First-principles data

Calculations on a Si dangling bond (backed by three N) with added H near the interface of SiO2 on Si3N4 (at a depth of 6.8 Å in amorphous Si3N4 from interface 1) with r2SCAN (remark: one site in one model; shallow levels aren't counted; a lower structure may be missing) yield a stable charge across the gap of amorphous Si3N4 of 0.00 e.